Be4AlO4N in P3m1, No. 156 | r2SCAN | volumetric mass density 3.22 g/cm^3 | energy above the convex hull of competing phases 79 meV atom⁻¹ | cohesive energy 6.12 eV atom⁻¹
YIn2N3 in P3m1, No. 156 | r2SCAN | formation energy -0.69 eV atom⁻¹
TiPd3Si3 in P2_1/m, No. 11, NM calculation | r2SCAN | volumetric mass density 7.19 g/cm^3 | cohesive energy 5.02 eV atom⁻¹ | Fermi-level density of states 0.359 per eV per atom
zirconium(IV) oxide (ZrO2) in Pa-3, No. 205 | HSE06 | calculated energy gap 4.90 eV; vs expt.: ZrO2 (phase not stated): band gap = 5.8 eV (indirect)